MgO(100) with 2 F substituted for each O at 0.7 per nm², from the bare surface, recoil ejection of F from the surface, kick along the outward normal to the F atom, which has 5 F-Mg bonds to the surface and lies 1.86 Å below the highest atom, 1.41 nm² cell at 0 K, one trajectory after a recoil of 15.3 eV
functional: r²SCAN molecular dynamics
atomic-sphere-projected spin magnetic moment of the fluorine at 4.37 fs into the trajectory: 0.00 μ_B
atomic-sphere-projected spin magnetic moment of the fluorine at 9.06 fs into the trajectory: 0.00 μ_B
atomic-sphere-projected spin magnetic moment of the fluorine at 13.37 fs into the trajectory: 0.00 μ_B
atomic-sphere-projected spin magnetic moment of the fluorine at 19.73 fs into the trajectory: 0.00 μ_B
atomic-sphere-projected spin magnetic moment of the fluorine at 25.43 fs into the trajectory: 0.00 μ_B
atomic-sphere-projected spin magnetic moment of the fluorine at 32.48 fs into the trajectory: 0.00 μ_B

rearranged form of amorphous Al2O3 with F, recoil ejection of F from the surface, kick along the outward normal to the F atom, which has 2 F-Al bonds to the surface and lies 1.58 Å below the highest atom, 1.11 nm² cell at 0 K, one trajectory after a recoil of 9.44 eV
functional: r²SCAN molecular dynamics
remark: a learned potential made the glass
atomic-sphere-projected spin magnetic moment of the fluorine at 5.63 fs into the trajectory: 0.00 μ_B
atomic-sphere-projected spin magnetic moment of the fluorine at 11.9 fs into the trajectory: 0.00 μ_B
atomic-sphere-projected spin magnetic moment of the fluorine at 17.93 fs into the trajectory: 0.00 μ_B
atomic-sphere-projected spin magnetic moment of the fluorine at 26.36 fs into the trajectory: 0.00 μ_B
atomic-sphere-projected spin magnetic moment of the fluorine at 36.29 fs into the trajectory: 0.31 μ_B
atomic-sphere-projected spin magnetic moment of the fluorine at 47.66 fs into the trajectory: 0.43 μ_B

fluorinated monoclinic ZrO2(-111), with 18.0 F per nm², recoil ejection of F from the surface, kick 25° from the outward normal at a random open azimuth to the F atom, which has 1 F-Zr bond to the surface and is outermost, 1.33 nm² cell at 0 K, one trajectory after a recoil of 8.559 eV
functional: r²SCAN molecular dynamics
atomic-sphere-projected spin magnetic moment of the fluorine at 6.96 fs into the trajectory: 0.00 μ_B
atomic-sphere-projected spin magnetic moment of the fluorine at 13.69 fs into the trajectory: 0.00 μ_B
atomic-sphere-projected spin magnetic moment of the fluorine at 22.81 fs into the trajectory: 0.00 μ_B
atomic-sphere-projected spin magnetic moment of the fluorine at 34.98 fs into the trajectory: 0.29 μ_B
atomic-sphere-projected spin magnetic moment of the fluorine at 48.66 fs into the trajectory: 0.42 μ_B